Computed values

According to PBEsol, PtCoAl (#12) has a mean bond length between the Al site and its 12 nearest neighbours of 2.648 angstrom. According to r2SCAN, Al<sub>3</sub>PtCu<sub>4</sub> (#10) has a mean bond length between the Al site and its 12 nearest neighbours of 2.684 angstrom.